DFT results

We ran DFT (PBE) on W2MoO9 (Cmmm) (+0.8% uniaxial strain along [001]) and found that its longest center-to-vertex distance in the Mo coordination polyhedron is 1.930 Å and its mean lateral strain ε_lat is -0.057 %. We ran DFT-LDA on WMo3N4 (Imm2) (-3.6% uniaxial strain along [001]) and found that its longest center-to-vertex distance in the Mo coordination polyhedron is 2.185 Å and its mean lateral strain ε_lat is 0.886 %. We ran r2SCAN meta-GGA on AlGaHfMoO8 (Cm) (+1.2% biaxial strain in the (010) plane) and found that its longest center-to-vertex distance in the Mo coordination polyhedron is 2.200 Å and its out-of-plane strain ε⊥ for the (010) orientation is -0.738 %. We ran PBE+D3(BJ) on Ta2NbMoSe8 (Imm2) (+1.2% biaxial strain in the (010) plane) and found that its longest center-to-vertex distance in the Mo coordination polyhedron is 2.559 Å and its out-of-plane strain ε⊥ for the (010) orientation is -0.415 %. We ran PBE+D3(BJ) on MoAsI (Pnma) and found that its longest center-to-vertex distance in the Mo coordination polyhedron is 2.951 Å. We ran DFT (PBE) on TaMo2Cu2Al6 (Cm) (+1.6% biaxial strain in the (001) plane) and found that its longest center-to-vertex distance in the Mo coordination polyhedron is 2.997 Å and its out-of-plane strain ε⊥ for the (001) orientation is -1.597 %. When Mo4S5SeTe2 (Cm) (+0.75% biaxial strain in the (100) plane) is calculated with rev-vdW-DF2, the longest center-to-vertex distance in the Mo coordination polyhedron is 2.725 Å and the out-of-plane strain ε⊥ for the (100) orientation is -0.368 %. When a 2D slab of molybdic oxide (MoO3) (+0.75% biaxial strain in its plane) is calculated with DFT (PBEsol) (remark: doubtful), the longest center-to-vertex distance in the Mo coordination polyhedron is 2.145 Å. We ran DFT (PBEsol) on W2MoSi6 (C222) (+1.5% uniaxial strain along [100]) and found that its longest center-to-vertex distance in the Mo coordination polyhedron is 2.668 Å and its mean lateral strain ε_lat is -0.281 %. When MoW3S8 (Imm2) (-1% biaxial strain in the (010) plane) is calculated with PBE+D3(BJ), the longest center-to-vertex distance in the Mo coordination polyhedron is 2.399 Å and the out-of-plane strain ε⊥ for the (010) orientation is 0.341 %. When W3MoSe8 (Pmm2) (+1% biaxial strain in the (010) plane) is calculated with PBE+D3(BJ), the longest center-to-vertex distance in the Mo coordination polyhedron is 2.538 Å and the out-of-plane strain ε⊥ for the (010) orientation is -0.384 %. We ran DFT (PBEsol) on WMoMnB2 (Cmmm) (-2.25% biaxial strain in the (001) plane) and found that its longest center-to-vertex distance in the Mo coordination polyhedron is 2.323 Å and its out-of-plane strain ε⊥ for the (001) orientation is 2.084 %. When MoReS2Te2 (Imm2) is calculated with DFT (PBEsol), the longest center-to-vertex distance in the Mo coordination polyhedron is 2.341 Å. We ran DFT (PBE) on HfMoTiN3 (Imm2) (+3% biaxial strain in the (001) plane) and found that its longest center-to-vertex distance in the Mo coordination polyhedron is 2.295 Å and its out-of-plane strain ε⊥ for the (001) orientation is -2.665 %. We ran DFT (PBE) on TaW3Mo3 (Cm) (-0.5% biaxial strain in the (001) plane) and found that its longest center-to-vertex distance in the Mo coordination polyhedron is 3.231 Å and its out-of-plane strain ε⊥ for the (001) orientation is 0.454 %. When Mo2SbS2 (P21/m) (-1% uniaxial strain along [001]) is calculated with DFT (PBE), the longest center-to-vertex distance in the Mo coordination polyhedron is 2.894 Å and the mean lateral strain ε_lat is 0.245 %. When W3MoSe4Te4 (Pmm2) is calculated with PBE+D3(BJ), the longest center-to-vertex distance in the Mo coordination polyhedron is 2.713 Å. We ran DFT (PBE) on W7Mo (C2/m) (+1.5% biaxial strain in the (001) plane) and found that its longest center-to-vertex distance in the Mo coordination polyhedron is 2.797 Å and its out-of-plane strain ε⊥ for the (001) orientation is -1.200 %. We ran rev-vdW-DF2 on WMo3Se8 (Pmm2) (-3.6% biaxial strain in the (010) plane) and found that its longest center-to-vertex distance in the Mo coordination polyhedron is 2.520 Å and its out-of-plane strain ε⊥ for the (010) orientation is 1.808 %. We ran r2SCAN+D3(BJ) on WMoS4 (Cm) (-3.6% biaxial strain in the (100) plane) and found that its longest center-to-vertex distance in the Mo coordination polyhedron is 2.383 Å and its out-of-plane strain ε⊥ for the (100) orientation is 1.941 %. When ZrWMo2N4 (P2/m) (+3% uniaxial strain along [010]) is calculated with r2SCAN meta-GGA, the longest center-to-vertex distance in the Mo coordination polyhedron is 2.243 Å and the mean lateral strain ε_lat is -0.793 %. We ran r2SCAN meta-GGA on WMoO6 (Imma) (+0.5% uniaxial strain along [010]) and found that its longest center-to-vertex distance in the Mo coordination polyhedron is 1.905 Å and its mean lateral strain ε_lat is -0.118 %. When TiMo3N4 (P2/m) (-0.8% biaxial strain in the (001) plane) is calculated with r2SCAN meta-GGA, the longest center-to-vertex distance in the Mo coordination polyhedron is 2.190 Å and the out-of-plane strain ε⊥ for the (001) orientation is 0.405 %. When NbWMo2Ge8 (Pmmm) is calculated with DFT (PBEsol), the longest center-to-vertex distance in the Mo coordination polyhedron is 2.772 Å.